DFT results

Task: estimate the PBEsol result for ZrSiC2 (P63mc) (+2% biaxial strain in the (0001) plane).
Answer: ΔE vs. the undeformed cell 10.02 meV per atom and average in-plane stress (σxx + σyy)/2 (tensile > 0) 5.969 GPa